Simulation summary

1. phosphosilicate glass (PSG) with P:Si = 1:8 (Si32P4O74 model), reaction Si-O + H2O → Si-OH + H-O of one molecule with one Si-O bond, a single typical 1.62 Å bond between the attacked Si (bound to 4 O) and the leaving O (bound to 2 Si, bond angle 137°): PBE0-D3(BJ) on r²SCAN+rVV10 geometries (remark: the glass is a bond-switching model) computed Γ-point band gap of the cell before the molecule is introduced 7.85 eV, computed supercell band gap at Γ with the unreacted molecule nearby 7.42 eV, computed gamma-point energy gap of the simulation cell at the TS geometry 7.85 eV, computed cell bandgap at the Γ point after the reaction 7.74 eV
2. Nb2O5 glass, reaction Nb-O + H2O → Nb-OH + H-O of one molecule with one Nb-O bond, breaking one 1.88 Å bond, chosen for its low saddle-point energy, between an attacked Nb with 5 O ligands and a leaving O linking 2 Nb at an angle of 99°: PBE0-D3(BJ) on r²SCAN+rVV10 geometries (remark: a learned potential made the glass; the molecule splits at another bond first; the attacked bond doesn't fully break) computed cell bandgap at the Γ point after the reaction 4.91 eV
3. amorphous SiOₓ with x = 1.75 (modelled as Si40O70), reaction Si-O + HF → Si-F + H-O of one molecule with one Si-O bond, at one 1.62 Å bond picked as typical, with the attacked Si bonded to 4 O, and the leaving O to 2 Si at an angle of 135° to the bond: PBE0-D3(BJ) on r²SCAN+rVV10 geometries (remark: the glass is a bond-switching model; the attacked bond doesn't fully break; a higher saddle may lie on the way) computed gamma-point energy gap of the simulation cell at the TS geometry 6.75 eV
4. SiO2 glass, reaction Si-O + H2S → Si-SH + H-O of one molecule with one Si-O bond, a single typical 1.62 Å bond between the attacked Si (bound to 4 O) and the leaving O (bound to 2 Si, bond angle 128°): PBE0-D3(BJ) on r²SCAN+rVV10 geometries (remark: a learned potential made the glass) computed Γ-point band gap of the cell before the molecule is introduced 8.25 eV, computed supercell band gap at Γ with the unreacted molecule nearby 6.12 eV, computed gamma-point energy gap of the simulation cell at the TS geometry 6.74 eV, computed cell bandgap at the Γ point after the reaction 6.50 eV
5. Hf2Si2O5N2 glass, reaction Si-N + HF → Si-F + H-N of one molecule with one Si-N bond, at one 1.68 Å bond picked as typical, with the attacked Si bonded to 3 O and 1 N, and the leaving N to 2 Si and 1 Hf at angles of 117° and 121° to the bond: PBE0-D3(BJ) on r²SCAN+rVV10 geometries (remark: a learned potential made the glass) computed Γ-point band gap of the cell before the molecule is introduced 4.96 eV
6. amorphous Si2N2O, reaction Si-N + HF → Si-F + H-N of one molecule with one Si-N bond, at one 1.75 Å bond picked as typical, with the attacked Si bonded to 4 N, and the leaving N to 3 Si at angles of 109° and 121° to the bond: PBE0-D3(BJ) on r²SCAN+rVV10 geometries (remark: a learned potential made the glass) computed Γ-point band gap of the cell before the molecule is introduced 5.91 eV, computed supercell band gap at Γ with the unreacted molecule nearby 5.89 eV
7. hydrogenated amorphous silicon carbonitride (SiCN:H) with 39% H (modelled as Si36N22C28H54), reaction Si-C + HF → Si-F + H-C of one molecule with one Si-C bond, at one 1.91 Å bond picked as typical, with the attacked Si bonded to 1 N and 3 C, and the leaving C to 4 Si at angles of 99°, 102° and 108° to the bond: PBE0-D3(BJ) on r²SCAN+rVV10 geometries (remark: the glass is a bond-switching model) computed Γ-point band gap of the cell before the molecule is introduced 5.46 eV, computed supercell band gap at Γ with the unreacted molecule nearby 5.48 eV, computed gamma-point energy gap of the simulation cell at the TS geometry 5.31 eV, computed cell bandgap at the Γ point after the reaction 5.49 eV
8. hydrogen-free silicon oxycarbide glass with 9 atomic percent carbon (simulated as Si42C10O64), reaction Si-C + H2 → Si-H + H-C of one molecule with one Si-C bond, at one 1.98 Å bond picked for a low transition state and for a low product, with the attacked Si bonded to 3 O and 1 C, and the leaving C to 4 Si at angles of 108°, 108° and 120° to the bond: PBE0-D3(BJ) on r²SCAN+rVV10 geometries (remark: the glass is a bond-switching model) computed Γ-point band gap of the cell before the molecule is introduced 6.71 eV, computed supercell band gap at Γ with the unreacted molecule nearby 6.74 eV, computed gamma-point energy gap of the simulation cell at the TS geometry 5.22 eV, computed cell bandgap at the Γ point after the reaction 6.96 eV
9. Zr2Al2O7 glass, reaction Al-O + NH3 → Al-NH2 + H-O of one molecule with one Al-O bond, one scissile bond (1.83 Å, chosen for a low TS), attacked Al center bound to 5 O, leaving-group O to 2 Al and 1 Zr at 111° and 127° to the scissile bond: PBE0-D3(BJ) on r²SCAN+rVV10 geometries (remark: a learned potential made the glass; the attacked bond doesn't fully break) computed gamma-point energy gap of the simulation cell at the TS geometry 5.74 eV, computed cell bandgap at the Γ point after the reaction 5.73 eV
10. a-SiBCN containing 8 at.% H (Si28B24N54C8H10 cell), reaction B-C + NH3 → B-NH2 + H-C of one molecule with one B-C bond, at one bond of length 1.72 Å chosen for a low saddle-point energy, nearest neighbours 1 N and 2 C for the attacked B and 4 B for the leaving C (at 87°, 109° and 119° relative to the bond): PBE0-D3(BJ) on r²SCAN+rVV10 geometries (remark: the glass is a bond-switching model; this glass's gap and easiest reactions may be those of defects) computed Γ-point band gap of the cell before the molecule is introduced 3.82 eV, computed supercell band gap at Γ with the unreacted molecule nearby 3.77 eV, computed gamma-point energy gap of the simulation cell at the TS geometry 3.34 eV, computed cell bandgap at the Γ point after the reaction 3.75 eV
11. organosilicate glass (SiCOH) with CH2 as a quarter of its bridges (modelled as Si32C16O48H32), reaction Si-O + H2 → Si-H + H-O of one molecule with one Si-O bond, at one 1.62 Å bond picked as typical, with the attacked Si bonded to 3 O and 1 C, and the leaving O to 2 Si at an angle of 138° to the bond: PBE0-D3(BJ) on r²SCAN+rVV10 geometries (remark: the glass is a bond-switching model) computed Γ-point band gap of the cell before the molecule is introduced 7.01 eV, computed supercell band gap at Γ with the unreacted molecule nearby 7.04 eV, computed gamma-point energy gap of the simulation cell at the TS geometry 6.62 eV, computed cell bandgap at the Γ point after the reaction 7.01 eV
12. a-SiOCN containing 11 at.% H (Si40O40N18C10H14 cell), reaction Si-C + NH3 → Si-NH2 + H-C of one molecule with one Si-C bond, for one 1.86 Å bond taken as typical, with C (coordinated to 2 H and 2 Si, at 109°, 110° and 112° to the bond) displaced from the attacked Si (coordinated to 2 O, 1 N and 1 C): r²SCAN+rVV10 (remark: the glass is a bond-switching model) computed Γ-point band gap of the cell before the molecule is introduced 4.68 eV, computed supercell band gap at Γ with the unreacted molecule nearby 4.72 eV, computed gamma-point energy gap of the simulation cell at the TS geometry 3.77 eV, computed cell bandgap at the Γ point after the reaction 4.58 eV